Simulation summary

Crystal & Space group & Functional & Result \\
\hline
NiPd6Cu & C2/m & r2SCAN & mean Bader basin volume (Ni) 11.1 Å³; mean Bader basin volume (Pd) 15.1 Å³; mean Bader basin volume (Cu) 11.3 Å³ \\
SrPd3Pt2 & P6/mmm & r2SCAN & field gradient Vzz (Pd) -1.53 ×10²¹ V/m²; field gradient's asymmetry (Pd) 0.46 \\
La3PdGe3 (lanthanum palladium germanide) & #44 & r2SCAN & formation energy -0.95 eV/atom \\
Bi3InTe6 & R3m & HSE06 + SOC & undoped Seebeck coefficient (900 K) -54 μV/K \\